Computed values

| formula | case | functional | remark | overall energy barrier including desorption (largest rise from any state to a later one) [eV] |
|---|---|---|---|---|
| OH-terminated β-Ga2O3(010) with 5.8 terminal OH/nm² plus 5.8 bridging OH/nm² | reaction O-H* + Ta(NMe2)5 → O-Ta(NMe2)4* + HNMe2 (first ligand exchange), 1.37 nm² slab cell | HSE06-D3(BJ)//r2SCAN+rVV10 | r2SCAN+rVV10 missed its lab check on barriers; other bonds change too; the path ends above the lowest product, and the step's own rise may be far lower | 0.46 |